Simulation summary

the reaction Rh(CH2CHCH2)(CO)* → Rh(CH2CHCH2)* + CO* on Rh(211)
functional: rev-vdW-DF2
remark: the saddle is mainly another motion than the bond's breaking
Rh-C distance in the transition state (breaking bond): 2.44 Å
magnitude of the transition state's imaginary frequency (rigid slab): 31 cm-1
net Bader charge on the adsorbate in the transition state: -0.31 e
zero-point correction to the forward barrier: -0.03 eV